DFT results

crystal; case; method; remark; result
Si(100)-(2×1):Cl with one Cl on each dimer atom; "etch step (*Si)2(*SiCl)GeCl → the surface without it + GeCl2(g) (GeCl2 leaving, with its neighbour's Cl; Ge in place of the reacting Si atom), surface unit cell of 1.18 nm²"; r2SCAN+rVV10; the saddle covers only part of the step; "Ge-Cl separation at the saddle point (bond formed in the reaction) 2.80 Å; Si-Cl separation at the saddle point (bond broken in the reaction) 2.10 Å; Ge–Si separation at the saddle point (shortest of 3 bonds broken in the reaction) 2.57 Å; Ge–Si separation at the saddle point (longest of 3 bonds broken in the reaction) 4.27 Å; lower-bound estimate of the imaginary harmonic frequency at the transition state 68 1/cm"
Ge(111) whose top-layer Ge atoms each carry one Cl; "etch step (*Ge)2GeCl2 + HCl(g) → (*Ge)GeCl3 + *GeH (HCl breaking the Ge-Ge back bond; once the site has reacted with 1 HCl), surface unit cell of 1.25 nm²"; r2SCAN+rVV10; "includes the strain of a crowded layer; other bonds change too; the saddle covers only a later part of the step"; "Ge-Cl separation at the saddle point (bond formed in the reaction) 2.46 Å; Ge-H separation at the saddle point (bond formed in the reaction) 1.89 Å; Cl-H separation at the saddle point (bond broken in the reaction) 1.53 Å; Ge-Ge distance at the transition state, a bond that the reaction breaks 4.94 Å; lower-bound estimate of the imaginary harmonic frequency at the transition state 409 1/cm"
(100)-oriented Si0.5Ge0.5 with a 2×1 surface whose dimer atoms each carry one Cl; "etch step (*Ge)(*Si)GeCl2 + Cl2(g) → (*Si)GeCl3 + *GeCl (Cl2 breaking the Ge-Ge back bond; once the site has reacted with 1 Cl2), at the Ge that starts bonded to Cl at 2.18, Cl at 2.27, Si at 2.44 and Ge at 2.52 Å, whose 2.52 Å bond breaks, 1.22 nm² cell"; r2SCAN+rVV10; "includes the strain of a crowded layer; one random arrangement of the alloy"; "Ge-Cl distance at the transition state (a bond that the reaction forms, shorter of two) 2.99 Å; Ge-Cl distance at the transition state (a bond that the reaction forms, longer of two) 4.46 Å; TS bond distance of the Cl–Cl bond cleaved in the reaction 2.09 Å; TS bond distance of the Ge–Ge bond cleaved in the reaction 2.73 Å"